At the r2SCAN meta-GGA level, Al2 Fe1 Ti1 (F-43m, no. 216) shows an electrons per atom (filled shells, Ti 3d) of 3.1, a band centre from the Fermi level (filled shells, Ti 3d) of -2.02 eV, an electrons per atom (filled shells, Fe 3d) of 7.0, a band centre from the Fermi level (filled shells, Fe 3d) of -1.97 eV, an electrons per atom (filled shells, Al 3p) of 2.4 and a band centre from the Fermi level (filled shells, Al 3p) of -4.02 eV.
At the r2SCAN+U level, Co1 Li4 Mn3 O8 (C2/m, no. 12) shows a volume of 9.0 Å³/atom.
At the r2SCAN meta-GGA level, Cu1 Pt5 Zn6 (Cmmm, no. 65) shows an electrons per atom (filled shells, Pt 5d) of 9.3, a band centre from the Fermi level (filled shells, Pt 5d) of -3.54 eV, an electrons per atom (filled shells, Cu 3d) of 9.8, a band centre from the Fermi level (filled shells, Cu 3d) of -3.23 eV, an electrons per atom (filled shells, Zn 3d) of 10 and a band centre from the Fermi level (filled shells, Zn 3d) of -7.57 eV.
At the r2SCAN meta-GGA level, Ba1 In3 Zn1 (I4mm, no. 107) shows a states at the Fermi level of 0.37 per eV per atom.
At the r2SCAN meta-GGA level, Co4 Zn1 Zr5 (P4/mmm, no. 123) shows a shear modulus of 62.7 GPa, a Young's modulus of 162 GPa, a Poisson ratio of 0.29, a density of 7.43 g/cm³, a hydrostatic bulk modulus of 128 GPa and a universal anisotropy index of 0.05.
At the r2SCAN meta-GGA level, Cu2 Pd2 Zn7 (Imm2, no. 44) shows a permittivity at 633 nm (ε1) of -12 and a permittivity at 633 nm (ε2) of 12.
According to r2SCAN meta-GGA, Al8 Ir2 Zn3 (Cmmm, no. 65) has an absorption of a small sphere in water (400 to 700 nm) of 15 μm²/μm³ and an absorption of a small sphere in water (700 to 1350 nm) of 6.1 μm²/μm³.
At the r2SCAN+rVV10 level, Ag1 Sb1 Sr1 (P2_1/m, no. 11) shows an energy above hull of 44 meV/atom, a cohesive energy of 3.46 eV/atom, a density of 6.53 g/cm³ and a formation energy with spin-orbit coupling of -0.825 eV/atom.